Relaxed structures from a DFT study of an N vacancy near the interface of HfO2 on GaN(0001)

They can include metastable forms and reference structures, such as a clean host or a free molecule. Learned potentials proposed many of the starting structures, and made any amorphous part.

A reaction's end (Ga75H5Hf36N74O73, charge +2), relaxed in r2SCAN:
263
Lattice="11.4785 0 0 -0.4415 11.47 0 0.3635 -0.1144 23.3649" pbc="T T T"
N 6.706 0.445 0.067
N 0.582 1.633 0.117
N 8.908 2.633 0.074
N 5.739 3.461 0.064
N 4.739 6.465 0.089
N 10.294 7.878 0.111
N 1.004 10.25 0.066
N 2.547 4.045 0.172
N 10.927 4.738 0.195
N 7.007 8.665 0.206
N 4.153 9.397 0.218
N 3.639 1.041 0.288
N 7.967 5.674 0.259
N 9.324 10.953 0.294
Ga 4.341 4.633 0.747
Ga 8.835 9.098 0.731
Ga 2.793 10.653 0.748
Ga 8.469 0.871 0.786
Ga 5.373 1.684 0.827
Ga 10.685 2.924 0.822
Ga 7.511 3.822 0.792
Ga 1.196 5.251 0.833
Ga 0.564 8.454 0.818
Ga 2.238 2.242 0.912
Ga 9.797 6.134 0.851
Ga 6.584 6.892 0.947
Ga 3.393 7.688 0.898
Ga 5.833 10.116 0.866
Ga -0.339 11.412 0.941
N 8.456 0.784 2.739
N 7.556 3.839 2.75
N 4.427 4.613 2.725
N 8.872 9.158 2.717
N 2.714 10.708 2.733
N 5.362 1.571 2.762
N 2.253 2.285 2.827
N 10.663 3.018 2.783
N 1.33 5.366 2.768
N 9.746 6.128 2.792
N 6.633 6.882 2.837
N 3.543 7.658 2.823
N 0.489 8.426 2.766
N 5.812 10.002 2.798
N -0.383 11.444 2.837
Ga 6.696 0.305 3.421
Ga 3.602 1.01 3.406
Ga 8.884 2.556 3.412
Ga 5.776 3.36 3.393
Ga 2.681 4.091 3.407
Ga 11.052 4.823 3.422
Ga 7.989 5.611 3.438
Ga 4.858 6.372 3.436
Ga 1.781 7.138 3.446
Ga 10.192 7.914 3.414
Ga 7.117 8.691 3.413
Ga 4.037 9.453 3.404
Ga 0.972 10.188 3.437
Ga 9.302 10.936 3.404
Ga 0.488 1.768 3.465
N 3.595 1.006 5.349
N 5.792 3.325 5.34
N 6.693 0.256 5.357
N 0.487 1.772 5.397
N 8.889 2.542 5.367
N 2.69 4.081 5.357
N 11.078 4.83 5.377
N 7.996 5.608 5.38
N 4.896 6.374 5.374
N 1.8 7.125 5.387
N 10.201 7.899 5.368
N 7.123 8.662 5.362
N 4.035 9.421 5.356
N 0.943 10.178 5.38
N 9.32 10.939 5.354
Ga 11.524 -0.019 6.004
Ga 8.456 0.75 6.006
Ga 5.366 1.526 5.966
Ga 2.266 2.282 5.98
Ga 10.649 3.053 6.037
Ga 7.562 3.817 5.994
Ga 4.463 4.589 5.988
Ga 1.362 5.342 6.021
Ga 9.765 6.116 6.021
Ga 6.665 6.886 6.013
Ga 3.572 7.645 6.011
Ga 0.479 8.398 6.028
Ga 8.879 9.166 6.028
Ga 5.799 9.935 5.994
Ga 2.715 10.69 5.997
N 5.383 1.497 7.901
N 2.274 2.271 7.923
N 7.581 3.8 7.943
N 4.482 4.576 7.927
N 5.8 9.911 7.941
N 2.712 10.675 7.939
N 11.53 -0.015 7.953
N 8.466 0.725 7.957
N 10.667 3.049 8.009
N 1.374 5.332 7.983
N 9.769 6.105 7.98
N 6.669 6.877 7.971
N 3.573 7.628 7.968
N 0.477 8.382 7.982
N 8.884 9.159 7.983
Ga 3.617 0.999 8.519
Ga 5.8 3.279 8.522
Ga 2.727 4.049 8.545
Ga 6.692 0.214 8.57
Ga 0.529 1.751 8.595
Ga 8.886 2.504 8.578
Ga 11.088 4.85 8.643
Ga 7.995 5.595 8.582
Ga 4.901 6.355 8.598
Ga 1.812 7.121 8.611
Ga 7.12 8.662 8.638
Ga 4.044 9.409 8.589
Ga 0.935 10.181 8.558
Ga 9.347 10.929 8.639
Ga 10.185 7.884 8.652
N 3.651 0.989 10.44
N 5.811 3.252 10.447
N 6.71 0.187 10.515
N 2.772 4.024 10.482
N 7.976 5.575 10.532
N 4.036 9.404 10.546
N 0.933 10.179 10.492
N 0.567 1.752 10.579
N 8.893 2.473 10.554
N 4.88 6.345 10.567
N 1.797 7.104 10.6
N 10.178 7.872 10.617
N 7.115 8.665 10.595
N 9.375 10.922 10.606
N 11.105 4.853 10.659
Ga 7.544 3.773 11.039
Ga 2.706 10.701 11.048
Ga 5.407 1.482 11.113
Ga 2.384 2.249 11.102
Ga 10.673 3.024 11.06
Ga 4.532 4.52 11.129
Ga 1.476 5.261 11.135
Ga 6.669 6.878 11.145
Ga 0.463 8.434 11.12
Ga 11.579 -0.044 11.239
Ga 8.443 0.659 11.162
Ga 3.568 7.646 11.181
Ga 9.693 6.11 11.298
Ga 5.774 9.932 11.262
Ga 8.872 9.152 11.354
O 2.513 10.982 12.839
O 5.427 1.26 12.916
O 10.603 2.796 12.923
O 7.504 3.64 12.907
O 2.118 5.238 12.941
H 8.834 9.258 12.908
O 2.555 2.309 12.993
O 4.849 4.222 12.962
O 6.417 6.848 12.998
O 0.634 8.598 13
O 0.346 0.022 13.121
O 8.327 0.593 13.103
O 9.208 6.22 13.072
O 3.402 7.84 13.079
O 5.67 9.905 13.131
Hf 0.711 1.884 13.907
Hf 8.826 2.458 13.875
Hf 1.551 7.005 13.865
Hf 3.985 0.772 14.077
Hf 6.495 5.075 14.105
Hf 5.141 7.988 14.173
Hf 1.255 10.154 14.317
Hf 3.394 4.314 14.351
O 11.437 5.949 14.637
Hf 6.94 10.99 14.6
O 4.747 6.01 14.661
O 8.869 4.116 15.027
Hf 9.434 6.183 15
O 6.832 8.942 14.967
O 1.489 3.379 15.068
O 3.131 10.409 15.122
O 1.912 0.793 15.152
O 10.481 1.808 15.338
O 4.071 2.445 15.395
O 2.431 5.882 15.407
O 5.647 0.324 15.505
O 1.473 8.249 15.472
O 7.796 1.724 15.563
O 7.442 6.358 15.659
O 5.993 4.09 15.822
O -0.089 10.171 15.816
O 8.578 10.651 15.884
O 4.287 8.32 16.126
Hf 0.697 4.859 16.245
O 9.726 7.905 16.277
Hf 10.685 0.151 16.654
Hf 6.073 2.168 16.665
Hf 7.797 8.684 16.673
Hf 2.551 2.018 16.845
O 9.99 5.244 16.797
Hf 4.258 10.338 16.784
Hf 9.329 3.108 16.872
Hf 2.962 7.069 16.989
O 6.292 10.097 17.127
O 2.466 4.111 17.178
Hf 0.047 8.558 17.157
Hf 6.584 5.433 17.448
O 4.508 5.802 17.398
O 0.81 6.495 17.429
O 0.9 1.231 17.641
O 7.52 3.441 17.606
O 11.325 3.577 17.551
O 3.552 0.356 17.659
O 2.075 8.812 17.899
O 9.802 1.429 18.011
O 6.742 7.47 17.986
O 4.261 2.622 18.2
O 10.673 10.179 18.176
O 6.148 0.873 18.322
O 8.425 5.874 18.726
O 8.251 9.443 18.661
Hf 3.679 4.482 18.776
Hf 10.383 5.629 18.765
O 4.463 9.856 18.835
Hf 6.469 10.516 19.129
Hf 11.517 2.351 19.189
O 5.776 4.699 19.223
O 10.83 7.603 19.156
O 2.945 6.609 19.281
O 1.831 3.448 19.514
Hf 4.364 0.948 19.608
O 10.032 3.784 19.597
Hf 2.926 8.988 19.691
Hf 7.81 7.523 19.791
Hf 9.711 10.417 19.915
O 11.408 0.587 20.283
O 8.416 0.099 20.382
O 2.43 10.748 20.396
O 6.473 8.935 20.486
O 5.784 -0.056 20.729
O 5.527 2.361 20.738
O 3.873 4.565 20.964
O 9.942 5.925 21.034
O 9.108 8.637 20.951
O 2.783 1.605 21.076
Hf 6.108 4.271 21.135
O 4.055 8.076 21.114
O 7.904 3.336 21.214
O 6.767 6.406 21.188
O 1.542 8.093 21.247
O 11.217 9.837 21.194
O 11.507 2.879 21.318
Hf 2.99 6.355 21.299
Hf 10.88 7.743 21.288
O 1.31 5.437 21.412
Hf 7.137 1.243 21.464
Hf 1.413 0.029 21.564
Hf 1.935 3.438 21.568
Hf 9.873 3.957 21.656
H 1.661 8.801 21.924
Hf 5.775 8.093 22.135
H 3.971 1.038 22.637
H 8.221 5.8 22.634
H 9.758 10.841 22.644

A reaction's end (Ga75H5Hf36N74O73, charge +2), relaxed in r2SCAN:
263
Lattice="11.4785 0 0 -0.4415 11.47 0 0.3635 -0.1144 23.3649" pbc="T T T"
N 6.72 0.446 0.077
N 8.922 2.643 0.091
N 5.756 3.467 0.08
N 10.313 7.897 0.096
N 0.998 10.317 0.1
N 0.582 1.647 0.157
N 2.57 4.019 0.2
N 10.928 4.743 0.232
N 7.006 8.691 0.184
N 4.156 9.413 0.188
N 3.66 1.052 0.311
N 7.988 5.692 0.262
N 4.78 6.436 0.263
N 9.332 10.973 0.304
Ga 8.848 9.12 0.712
Ga 8.478 0.882 0.799
Ga 5.395 1.68 0.841
Ga 7.529 3.839 0.799
Ga 4.339 4.532 0.843
Ga 1.205 5.204 0.843
Ga 0.587 8.512 0.751
Ga 2.796 10.673 0.751
Ga 2.24 2.224 0.942
Ga 10.692 2.925 0.85
Ga 9.818 6.161 0.854
Ga 6.651 6.937 0.942
Ga 3.323 7.731 0.851
Ga 5.835 10.119 0.879
Ga -0.341 11.435 0.978
N 0.502 8.435 2.729
N 8.876 9.167 2.706
N 2.726 10.711 2.738
N 8.46 0.791 2.751
N 5.373 1.575 2.776
N 10.669 3.025 2.806
N 7.565 3.849 2.759
N 4.433 4.6 2.778
N 1.342 5.366 2.769
N 9.755 6.142 2.795
N 6.643 6.893 2.83
N 3.552 7.658 2.782
N 5.816 10.004 2.802
N 2.259 2.284 2.854
N -0.383 11.452 2.869
Ga 6.702 0.307 3.431
Ga 3.613 1.009 3.42
Ga 8.89 2.563 3.425
Ga 5.797 3.354 3.421
Ga 2.678 4.088 3.438
Ga 11.056 4.834 3.427
Ga 7.998 5.622 3.441
Ga 4.866 6.384 3.429
Ga 1.788 7.149 3.426
Ga 10.209 7.93 3.4
Ga 7.128 8.697 3.418
Ga 4.04 9.448 3.401
Ga 0.98 10.187 3.433
Ga 9.303 10.941 3.414
Ga 0.491 1.773 3.489
N 6.697 0.258 5.365
N 3.601 1.008 5.36
N 0.491 1.777 5.415
N 8.892 2.546 5.378
N 5.799 3.326 5.36
N 2.691 4.085 5.377
N 11.081 4.837 5.38
N 7.999 5.614 5.383
N 4.9 6.38 5.368
N 1.805 7.13 5.372
N 10.208 7.907 5.359
N 7.127 8.666 5.363
N 4.038 9.421 5.352
N 0.949 10.181 5.378
N 9.32 10.943 5.361
Ga 11.527 -0.019 6.007
Ga 8.458 0.754 6.015
Ga 5.37 1.527 5.979
Ga 2.27 2.282 5.993
Ga 10.652 3.059 6.044
Ga 7.569 3.823 6.005
Ga 4.468 4.595 5.992
Ga 1.363 5.352 6.024
Ga 9.768 6.126 6.018
Ga 6.668 6.892 6.014
Ga 3.574 7.648 6.009
Ga 0.485 8.402 6.023
Ga 8.884 9.169 6.029
Ga 5.801 9.936 5.997
Ga 2.719 10.691 6
N 5.383 1.499 7.91
N 2.276 2.273 7.932
N 7.582 3.805 7.95
N 4.483 4.581 7.93
N 5.799 9.914 7.943
N 2.714 10.678 7.942
N 11.531 -0.013 7.954
N 8.466 0.728 7.964
N 10.666 3.053 8.014
N 1.374 5.339 7.983
N 9.769 6.11 7.977
N 6.668 6.882 7.97
N 3.572 7.631 7.964
N 0.478 8.386 7.976
N 8.885 9.161 7.982
Ga 3.618 1.002 8.529
Ga 5.801 3.283 8.527
Ga 2.725 4.053 8.545
Ga 6.691 0.216 8.576
Ga 0.529 1.752 8.597
Ga 8.886 2.507 8.583
Ga 11.087 4.854 8.641
Ga 7.995 5.601 8.582
Ga 4.899 6.36 8.599
Ga 1.812 7.126 8.611
Ga 10.187 7.888 8.649
Ga 7.12 8.667 8.639
Ga 4.044 9.411 8.592
Ga 0.936 10.183 8.559
Ga 9.348 10.93 8.64
N 3.648 0.995 10.449
N 5.808 3.254 10.45
N 6.704 0.189 10.519
N 2.764 4.029 10.481
N 7.972 5.581 10.53
N 4.032 9.406 10.547
N 0.932 10.181 10.492
N 0.564 1.752 10.577
N 8.889 2.475 10.558
N 4.875 6.35 10.566
N 1.793 7.109 10.597
N 10.178 7.877 10.61
N 7.112 8.67 10.594
N 9.375 10.923 10.604
N 11.1 4.854 10.653
Ga 7.541 3.779 11.039
Ga 5.404 1.486 11.126
Ga 2.378 2.254 11.107
Ga 10.671 3.024 11.056
Ga 4.524 4.523 11.12
Ga 1.467 5.267 11.129
Ga 6.665 6.885 11.142
Ga 0.461 8.436 11.119
Ga 2.704 10.704 11.052
Ga 11.576 -0.042 11.24
Ga 8.44 0.657 11.157
Ga 3.562 7.649 11.187
Ga 9.694 6.114 11.288
Ga 5.769 9.934 11.264
Ga 8.871 9.153 11.353
O 2.502 10.988 12.84
O 5.424 1.255 12.929
O 10.598 2.785 12.914
O 7.496 3.649 12.909
O 4.816 4.208 12.948
O 2.085 5.242 12.939
H 8.838 9.25 12.906
O 2.538 2.326 12.999
O 6.404 6.861 12.991
O 0.622 8.597 13.001
O 0.339 0.022 13.12
O 8.321 0.579 13.091
O 9.221 6.226 13.059
O 3.386 7.847 13.081
O 5.648 9.909 13.132
Hf 0.696 1.883 13.916
Hf 8.816 2.45 13.858
Hf 1.534 7.008 13.874
Hf 3.974 0.767 14.086
Hf 6.446 5.075 14.084
Hf 5.133 7.997 14.171
Hf 3.353 4.303 14.334
Hf 1.242 10.153 14.317
O 4.708 6.007 14.633
Hf 6.917 11.014 14.598
O 11.428 5.948 14.661
O 8.94 4.087 15.014
Hf 9.419 6.17 14.985
O 6.828 8.955 14.963
O 1.456 3.383 15.084
O 3.115 10.398 15.122
O 1.903 0.79 15.153
O 10.477 1.788 15.335
O 4.045 2.456 15.378
O 2.409 5.876 15.415
O 5.616 0.326 15.518
O 7.776 1.705 15.527
O 1.465 8.243 15.481
O 7.424 6.317 15.605
O 6.001 4.075 15.796
O -0.11 10.156 15.806
O 8.568 10.673 15.888
O 4.298 8.315 16.129
O 9.715 7.915 16.228
Hf 0.683 4.875 16.273
Hf 10.707 0.159 16.666
Hf 6.057 2.177 16.653
Hf 7.831 8.751 16.65
Hf 2.547 2.033 16.845
O 9.919 5.255 16.83
Hf 4.228 10.322 16.797
Hf 9.336 3.092 16.855
Hf 2.973 7.057 16.984
O 6.266 10.11 17.118
O 2.466 4.127 17.178
Hf 0.017 8.549 17.153
Hf 6.621 5.439 17.417
O 4.568 5.798 17.354
O 0.75 6.516 17.463
O 0.89 1.239 17.624
O 7.529 3.43 17.576
O 11.305 3.588 17.564
O 3.539 0.367 17.654
O 2.101 8.822 17.896
O 9.801 1.421 18.016
O 6.844 7.478 17.952
O 4.298 2.611 18.148
O 10.701 10.184 18.184
O 6.174 0.912 18.333
O 8.256 9.5 18.648
Hf 3.728 4.474 18.75
Hf 10.32 5.619 18.783
O 8.346 5.777 18.834
O 4.449 9.942 18.869
O 2.917 6.479 19.101
O 10.53 7.621 19.093
Hf 6.477 10.579 19.093
Hf 11.541 2.35 19.205
O 5.797 4.678 19.187
O 1.905 3.352 19.498
Hf 4.369 0.933 19.596
O 10.08 3.775 19.65
Hf 2.847 9.062 19.726
Hf 7.891 7.551 19.762
Hf 9.715 10.444 19.92
O 11.424 0.594 20.285
O 8.428 0.133 20.39
O 6.497 8.986 20.427
O 2.399 10.824 20.363
O 5.799 -0.038 20.748
O 5.543 2.377 20.726
O 1.417 7.975 20.823
O 3.868 4.655 20.958
O 9.095 8.703 20.98
Hf 6.162 4.245 21.058
O 9.946 5.948 21.062
Hf 2.731 6.413 21.066
O 4.019 8.015 21.093
O 2.861 1.587 21.151
O 7.945 3.345 21.229
O 6.695 6.482 21.224
O 11.214 9.871 21.224
O 11.573 2.849 21.345
Hf 10.908 7.794 21.279
O 1.208 5.311 21.412
Hf 7.158 1.253 21.478
Hf 1.411 0.027 21.608
Hf 2.019 3.407 21.565
Hf 9.959 3.971 21.686
Hf 5.786 8.233 22.033
H 8.263 5.801 22.631
H 5.153 6.057 22.642
H 3.974 1.058 22.661
H 9.78 10.871 22.655

A reaction's end (Ga75H5Hf36N74O73, charge +2), relaxed in r2SCAN:
263
Lattice="11.4785 0 0 -0.4415 11.47 0 0.3635 -0.1144 23.3649" pbc="T T T"
N 6.736 0.477 0.055
N 0.634 1.765 0.104
N 8.951 2.707 0.108
N 5.776 3.504 0.105
N 10.305 7.924 0.083
N 1.009 10.346 0.09
N 2.672 4.099 0.242
N 11.035 4.806 0.206
N 4.858 6.488 0.189
N 7.027 8.702 0.173
N 4.157 9.402 0.187
N 3.695 1.065 0.293
N 8.022 5.711 0.267
N 9.361 11.027 0.269
Ga 8.852 9.159 0.685
Ga 2.822 10.68 0.742
Ga 8.498 0.935 0.776
Ga 5.422 1.718 0.835
Ga 10.725 3.026 0.843
Ga 7.557 3.87 0.817
Ga 1.288 5.462 0.795
Ga 9.851 6.172 0.833
Ga 0.534 8.566 0.755
Ga 5.854 10.129 0.828
Ga 0.124 0.059 0.929
Ga 2.303 2.246 0.922
Ga 4.527 4.719 0.901
Ga 3.488 7.694 0.911
Ga 6.663 6.958 0.967
N 8.488 0.83 2.731
N 1.393 5.405 2.747
N 0.528 8.47 2.718
N 8.908 9.21 2.687
N 2.75 10.749 2.727
N 0.093 0.037 2.825
N 5.402 1.611 2.77
N 2.298 2.337 2.824
N 10.701 3.069 2.798
N 7.594 3.883 2.772
N 4.487 4.656 2.816
N 9.791 6.17 2.781
N 3.583 7.696 2.832
N 5.841 10.037 2.774
N 6.688 6.93 2.858
Ga 6.731 0.334 3.413
Ga 3.642 1.047 3.409
Ga 8.924 2.596 3.418
Ga 5.833 3.382 3.435
Ga 2.717 4.136 3.429
Ga 11.106 4.873 3.407
Ga 8.04 5.655 3.449
Ga 1.813 7.183 3.435
Ga 10.228 7.961 3.388
Ga 7.16 8.742 3.409
Ga 4.072 9.497 3.404
Ga 1.002 10.232 3.414
Ga 9.337 10.983 3.389
Ga 0.527 1.821 3.47
Ga 4.915 6.434 3.472
N 3.624 1.038 5.348
N 10.232 7.935 5.348
N 9.351 10.973 5.341
N 6.723 0.283 5.351
N 0.522 1.807 5.397
N 8.922 2.572 5.372
N 5.828 3.35 5.369
N 2.721 4.114 5.37
N 11.114 4.866 5.367
N 8.031 5.64 5.389
N 4.931 6.413 5.398
N 1.829 7.161 5.377
N 7.155 8.699 5.358
N 4.064 9.455 5.354
N 0.971 10.211 5.36
Ga 11.554 0.013 5.996
Ga 8.485 0.778 6.004
Ga 5.396 1.548 5.975
Ga 2.298 2.312 5.989
Ga 10.682 3.088 6.033
Ga 7.6 3.848 6.006
Ga 4.496 4.621 5.998
Ga 1.392 5.377 6.023
Ga 9.801 6.151 6.014
Ga 6.704 6.923 6.021
Ga 3.598 7.681 6.015
Ga 0.506 8.432 6.017
Ga 8.911 9.2 6.02
Ga 5.829 9.965 5.997
Ga 2.74 10.72 5.993
N 11.553 0.006 7.945
N 5.403 1.513 7.906
N 2.298 2.291 7.927
N 4.505 4.598 7.934
N 5.821 9.93 7.943
N 2.732 10.696 7.936
N 8.486 0.744 7.954
N 10.69 3.07 8.004
N 7.605 3.821 7.95
N 1.397 5.354 7.981
N 9.794 6.127 7.974
N 6.693 6.901 7.974
N 3.593 7.649 7.968
N 0.498 8.404 7.97
N 8.906 9.179 7.975
Ga 3.638 1.017 8.528
Ga 5.821 3.296 8.524
Ga 2.748 4.069 8.547
Ga 6.711 0.233 8.574
Ga 0.55 1.77 8.594
Ga 8.91 2.521 8.576
Ga 11.109 4.87 8.64
Ga 8.019 5.618 8.582
Ga 4.923 6.377 8.601
Ga 1.832 7.142 8.609
Ga 10.208 7.906 8.646
Ga 7.143 8.683 8.642
Ga 4.063 9.429 8.591
Ga 0.955 10.199 8.556
Ga 9.368 10.947 8.632
N 3.662 1 10.449
N 5.822 3.258 10.445
N 6.717 0.197 10.517
N 8.907 2.48 10.549
N 2.783 4.034 10.482
N 7.99 5.588 10.528
N 4.046 9.412 10.546
N 0.947 10.185 10.489
N 0.58 1.761 10.577
N 4.893 6.356 10.568
N 1.809 7.112 10.592
N 10.194 7.885 10.608
N 7.129 8.673 10.598
N 9.388 10.931 10.597
N 11.117 4.861 10.653
Ga 7.558 3.783 11.027
Ga 5.418 1.493 11.13
Ga 2.394 2.261 11.11
Ga 10.685 3.033 11.059
Ga 4.544 4.529 11.123
Ga 1.485 5.271 11.13
Ga 0.478 8.438 11.121
Ga 2.718 10.71 11.052
Ga 11.59 -0.038 11.23
Ga 8.454 0.663 11.152
Ga 6.682 6.886 11.154
Ga 3.575 7.654 11.185
Ga 9.709 6.122 11.287
Ga 5.783 9.938 11.262
Ga 8.888 9.161 11.352
O 2.508 10.972 12.842
O 5.415 1.247 12.931
O 10.599 2.789 12.918
O 7.494 3.627 12.888
O 2.099 5.223 12.943
H 8.852 9.265 12.906
O 2.545 2.318 13.002
O 4.832 4.192 12.952
O 6.407 6.824 13.002
O 0.635 8.572 13.004
O 0.344 0.007 13.112
O 8.314 0.573 13.087
O 9.224 6.232 13.056
O 3.384 7.825 13.081
O 5.659 9.895 13.125
Hf 0.696 1.862 13.908
Hf 8.811 2.432 13.854
Hf 1.533 6.977 13.888
Hf 3.977 0.742 14.098
Hf 6.472 5.037 14.101
Hf 5.117 7.948 14.182
Hf 3.368 4.271 14.334
Hf 1.248 10.129 14.318
O 11.421 5.915 14.645
O 4.716 5.976 14.647
Hf 6.908 10.967 14.582
O 8.831 4.094 15.003
Hf 9.413 6.162 14.984
O 6.791 8.916 14.962
O 1.906 0.759 15.14
O 1.477 3.34 15.091
O 3.121 10.364 15.126
O 10.451 1.774 15.309
O 4.04 2.419 15.413
O 2.407 5.826 15.429
O 5.623 0.294 15.516
O 7.773 1.705 15.546
O 1.459 8.208 15.495
O 7.415 6.329 15.648
O 5.981 4.046 15.804
O -0.124 10.127 15.785
O 8.538 10.615 15.856
O 4.263 8.27 16.145
O 9.694 7.878 16.24
Hf 0.666 4.817 16.259
Hf 10.649 0.105 16.619
Hf 6.039 2.133 16.664
Hf 7.768 8.649 16.66
Hf 9.278 3.075 16.837
O 9.947 5.204 16.779
Hf 4.231 10.289 16.807
Hf 2.511 1.979 16.863
Hf 2.941 7.014 17.006
O 6.263 10.06 17.123
O 2.405 4.067 17.248
Hf 0.003 8.521 17.155
Hf 6.574 5.404 17.442
O 4.507 5.723 17.374
O 11.272 3.514 17.519
O 0.733 6.452 17.457
O 0.833 1.174 17.584
O 7.484 3.397 17.604
O 3.515 0.317 17.668
O 2.036 8.746 17.938
O 9.738 1.379 17.983
O 6.746 7.436 17.985
O 10.645 10.153 18.145
O 4.255 2.575 18.19
O 6.121 0.828 18.331
O 8.23 9.415 18.645
Hf 10.341 5.61 18.735
O 8.372 5.802 18.713
Hf 3.687 4.434 18.787
O 4.437 9.784 18.841
Hf 11.398 2.254 19.142
O 10.612 7.609 19.086
Hf 6.434 10.452 19.122
O 5.755 4.663 19.233
O 2.91 6.442 19.168
O 1.746 3.211 19.532
Hf 4.351 0.922 19.612
O 9.988 3.771 19.572
Hf 2.848 8.958 19.743
Hf 7.874 7.49 19.782
Hf 9.691 10.373 19.899
O 11.432 0.51 20.25
O 2.445 10.761 20.35
O 8.405 0.064 20.363
O 6.471 8.869 20.464
O 5.766 -0.098 20.731
O 5.506 2.338 20.762
O 1.445 7.914 20.944
O 3.833 4.549 21.005
O 9.882 5.942 21
O 9.097 8.658 20.968
Hf 6.075 4.271 21.14
O 4.022 7.933 21.097
O 2.802 1.555 21.164
O 7.874 3.307 21.218
Hf 2.735 6.33 21.152
O 6.788 6.365 21.189
O 11.232 9.796 21.172
O 11.319 2.737 21.302
O 1.161 5.222 21.271
Hf 10.913 7.745 21.261
Hf 7.123 1.205 21.427
Hf 1.438 -0.072 21.544
Hf 1.709 3.271 21.541
Hf 9.798 3.972 21.61
Hf 5.756 8.029 22.092
H 3.999 1.065 22.643
H 8.248 5.835 22.644
H 9.782 10.937 22.618
H 3.49 4.071 22.685
